compound & symmetry & theory & result \\
\hline
ZnPtTaO6 & P42nm & DFT (r2SCAN) & magnitude of the Ta quadrupole coupling constant 831 MHz; highest nuclear quadrupole resonance frequency of tantalum 175 MHz \\
rhombohedral Sn$_{6}$Co$_{7}$Ti$_{4}$ & R$\bar{3}$m & DFT (r2SCAN) & slope of ln(magnetic moment) vs. ln(volume) 1.99; bulk modulus B 119 GPa \\
monoclinic Pd$_{3}$NiZrHf$_{2}$As$_{4}$ & Pm & DFT (r2SCAN) & Bader partial charge averaged over Hf sites 1.74 e; Bader partial charge averaged over Zr sites 1.66 e; Bader partial charge averaged over Ni sites -0.13 e; Bader partial charge averaged over Pd sites -0.52 e; Bader partial charge averaged over As sites -0.86 e \\
orthorhombic rubidium fluoroberyllate & Pnma & DFT (r2SCAN) & hydrostatic pressure coefficient of the energy gap 201 meV/GPa; calculated ∂E$_{g}$/∂(ln V) -6.50 eV; calculated volume deformation potential of the minimum direct band gap -6.50 eV; bulk modulus B 32.4 GPa \\
monoclinic WLuO$_{4}$ & P2/c & r²SCAN+U & K/μ 2.35; v$_{l}$ 5.28 km/s; v$_{t}$ 2.75 km/s; average speed of sound 3.08 km/s; θ$_{Debye}$ 403 K; minimum phonon thermal conductivity 1.2 W/(m K) \\
monoclinic Mo$_{6}$AgTe$_{6}$ & C2/m & r²SCAN+rVV10 & Ag 4d PDOS at E$_{F}$ (states/eV/Ag atom) 0.10; Mo 4d PDOS at E$_{F}$ (states/eV/Mo atom) 0.21; Te 5s PDOS at E$_{F}$ (states/eV/Te atom) 0.003; Te 5p PDOS at E$_{F}$ (states/eV/Te atom) 0.35 \\
rhombohedral Pu$_{2}$Br$_{4}$F & R$\bar{3}$m & r²SCAN+U & imaginary part of the interband dielectric function at 3 eV 1.5; imaginary part of the interband dielectric function at 5 eV 0.96 \\
orthorhombic HgKRb$_{2}$F$_{5}$ & Immm & DFT (r2SCAN) & magnitude of the K quadrupole coupling constant 1.81 MHz; highest nuclear quadrupole resonance frequency of potassium 1.02 MHz \\